The reaction Mo(CO)6 → Mo(CO)5* + CO at a full inhibitor layer of 2,2,6,6-tetramethyl-3,5-heptanedione (enol) (bound by Hthd + OH* → C11H19O2* + H2O; 1.8 per nm²), less one molecule per cell, on a-Al₂O₃ with an OH site density of 7.2 sites/nm² (1.11 nm² periodic slab model) was studied in r2SCAN+rVV10 (remark: one patch of a glass that a learned potential made; the slab has a lower form), where its Bader charge of the reacting O atom at the transition state equals -1.35 e, its Bader charge of the reacting Mo atom at the transition state equals 1.51 e and its Bader charge of the reacting C atom at the transition state equals 1.14 e.